[harmonic transition-state theory on RPBE//rev-vdW-DF2] the reaction HCHO* → HCO* + H* on Al/Ru-terminated RuAl(110): log10 k_b (s⁻¹ per site, unit coverages) at 300 °C = 7.5, base-10 logarithm of the reactive sticking coefficient at 300 °C = 0.0
[harmonic transition-state theory on rev-vdW-DF2] ligand-loss step in which adsorbed Al(CH3CH(CH2)CH3)(Cp) sheds its Cp ring, which stays adsorbed, leaving Al(CH3CH(CH2)CH3)*, on the NiAl(100) surface terminated by Al (remark: this method missed its lab check on barriers; no saddle, as the path falls straight to the products): log10 k_b (s⁻¹ per site, unit coverages) at 300 °C = 1.9
[harmonic transition-state theory on RPBE//rev-vdW-DF2] CH3CH2OH* dissociation to CH3CH2O* and H* on the PhEt-covered Mo(110) surface (1.7 PhEt/nm²), 1.75 nm² cell, PhEt: ethylbenzene (remark: the search may have missed a lower arrangement of the layer): log10 k_b (s⁻¹ per site, unit coverages) at 300 °C = -0.8
[harmonic transition-state theory on RPBE//rev-vdW-DF2] reaction TaCp(NH)(CO)2* → TaCp(CO)2* + NH* on N-terminated ε-TaN(10-11) (remark: a pose with a barely broken bond is lower; the barrier may be far too high, as the path may not begin at the reactant's lowest pose; only an estimate, as no saddle converged): log10 k_b (s⁻¹ per site, unit coverages) at 300 °C = 2.1